DFT results

LiPt2 (Fd-3m) / DFT-r2SCAN / spectral reflectance R(λ) at 450 nm 66 % / spectral reflectance R(λ) at 550 nm 76 % / spectral reflectance R(λ) at 633 nm 74 % / spectral reflectance R(λ) at 650 nm 74 %
ordered LaMg0.5Zn0.5 (P4/mmm) / DFT-r2SCAN / spectral reflectance R(λ) at 450 nm 64 % / spectral reflectance R(λ) at 550 nm 60 % / spectral reflectance R(λ) at 633 nm 61 % / spectral reflectance R(λ) at 650 nm 61 %
SrPd3Al5 (Cmcm) / DFT-r2SCAN / spectral reflectance R(λ) at 450 nm 41 % / spectral reflectance R(λ) at 550 nm 58 % / spectral reflectance R(λ) at 633 nm 71 % / spectral reflectance R(λ) at 650 nm 72 %
NbCuSi2 (P4/nmm) / DFT-r2SCAN / spectral reflectance R(λ) at 450 nm 51 % / spectral reflectance R(λ) at 550 nm 54 % / spectral reflectance R(λ) at 633 nm 54 % / spectral reflectance R(λ) at 650 nm 53 %
Y2Pd5Cu (Pbam) / DFT-r2SCAN / spectral reflectance R(λ) at 450 nm 57 % / spectral reflectance R(λ) at 550 nm 54 % / spectral reflectance R(λ) at 633 nm 53 % / spectral reflectance R(λ) at 650 nm 52 %
Sc4HfSb5 (Immm) / r2SCAN+rVV10 / spectral reflectance R(λ) at 450 nm 44 % / spectral reflectance R(λ) at 550 nm 44 % / spectral reflectance R(λ) at 633 nm 43 % / spectral reflectance R(λ) at 650 nm 43 %
ordered Mg0.2Zn0.8Cu3 (P4/mmm) / DFT-r2SCAN / spectral reflectance R(λ) at 450 nm 46 % / spectral reflectance R(λ) at 550 nm 71 % / spectral reflectance R(λ) at 633 nm 87 % / spectral reflectance R(λ) at 650 nm 90 %
LaSnGe (Cmcm) / DFT-r2SCAN / spectral reflectance R(λ) at 450 nm 45 % / spectral reflectance R(λ) at 550 nm 48 % / spectral reflectance R(λ) at 633 nm 51 % / spectral reflectance R(λ) at 650 nm 52 %